Q: What does the study of adsorption in HSE06 (starting from r2SCAN's structures) give for the NiAs-type AuSn (10-10) surface?
A: The adsorption energy of H by HSE06 is 0.13 eV.

Q: What does DFT-r2SCAN give for InAlO3 [P63/mmc]?
A: The density is 5.80 g/cm³, the energy above competing phases is 32 meV/atom and the cohesive energy is 5.45 eV/atom.